Simulation summary

Ca2PtGa2 [C2/m] was studied in r²SCAN, where its mean Bader basin volume V_Bader of Ca equals 14.9 Å³, its mean Bader basin volume V_Bader of Pt equals 30.3 Å³ and its mean Bader basin volume V_Bader of Ga equals 26.5 Å³.

tetragonal OsCs2O2F4 [I4/mmm] was studied in HSE06, where its calculated minimum direct band gap equals 3.16 eV, its calculated Eg (with SOC) equals 3.12 eV and its calculated direct band gap with SOC equals 3.13 eV.